Computed values

| Compound | Symmetry | System | Method | Remark | Result |
|---|---|---|---|---|---|
| A15 triniobium aluminide | - | Au atom occupying a Nb lattice site, sublattice concentration 1/24 | BLYP | doubtful: it includes the strain energy of another functional's geometry | energy of substitution -0.41 eV |
| Al3Sc9O2 | P-3m1 | - | r2SCAN meta-GGA | - | ΔHf -1.20 eV per atom |
| arsenopyrite-type rhodium diantimonide | - | (001) surface plane, d_slab = 12.0 Å | HSE06 hybrid DFT | - | theoretical E_gap 0.00 eV |
| MoP | I41md | (110) surface, 5.6 Å film | BEEF-vdW | doubtful: it includes the strain energy of another functional's geometry | surface formation energy 2.06 J m⁻² |
| WV | - | (100) thin film, approximately 8 Å thick, with Ti on the outermost V sites | DFT (PBEsol) | - | mean nearest-neighbour distance 2.582 Å; separation of the outermost nuclei along the surface normal 6.256 Å; nearest-neighbour distance from a substitution site to the rest of the slab 2.640 Å |
| HgScRbF6 | P312 | O atom occupying a F lattice site, dopant: O, 16.7% | DFT (PBEsol) | - | M_tot per cell 1 μ_B; highest spin moment of any atom 0.795 μ_B |
| 9R-barium ruthenium trioxide | R-3m | Al atom occupying a Ru lattice site (site 1 of 2), sublattice concentration 1/6 | r2SCAN meta-GGA | - | cell length a 5.747 Å; lattice constant c 21.40 Å; average distance from the impurity site to the 6 nearest atoms 1.915 Å; ΔV/V (per-atom volumes) -0.868 % |
| Mo5Ta | P-3m1 | (10-10) surface plane, d_slab = 15.5 Å | DFT-LDA | doubtful: it includes the strain energy of another functional's geometry | surface formation energy 3.41 J m⁻² |